First-principles data

Crystal & Case & Functional & Remark & log10 θ$_{mol}$,eq (fractional, non-reactive) at 250 °C \\
\hline
bare Ru(0001) surface & (2,4-dimethylpentadienyl)(ethylcyclopentadienyl)ruthenium adsorbed on a full inhibitor layer of butanethiol (bound by BuSH → C4H9S* + ½ H2; 5.7 per nm²), surface cell area 1.57 nm², p = 10 Pa & transition-state theory on rev-vdW-DF2//r2SCAN+rVV10 & not checked against measurements; with estimated vibrations & -11.6 \\
bare Mo(110) surface & tetrakis(dimethylamido)molybdenum adsorbed on a full inhibitor layer of (dimethylamino)trimethylsilane (bound by SiMe3(NMe2) → SiC5H14N* + ½ H2; 2.0 per nm²), surface cell area 1.54 nm², p = 10 Pa & transition-state theory on optB88-vdW//r2SCAN+rVV10 & not checked against measurements; with estimated vibrations & -7.8 \\
a-SiO$_2$ with an OH site density of 4.1 sites/nm² & bis(2,4-dimethylpentadienyl)ruthenium adsorbed on a full inhibitor layer of acetic acid (bound by AcOH + OH* → C2H3O2* + H2O; 3.4 per nm²), surface cell area 1.45 nm², p = 10 Pa & transition-state theory on ωB97M-V//r2SCAN+rVV10 & not checked against measurements; one patch of a glass that a learned potential made; the slab has a lower form; with estimated vibrations & -7.5 \\
bare amorphous Al2O3 & tetrakis(dimethylamido)hafnium adsorbed on a full inhibitor layer of (dimethylamino)trimethylsilane (bound by SiMe3(NMe2) → SiC4H12N* + CH3*; 0.9 per nm²), 1.11 nm² cell, gas at 10 Pa & transition-state theory on r2SCAN+rVV10 & not checked against measurements; one patch of a glass that a learned potential made; with estimated vibrations & -5.6 \\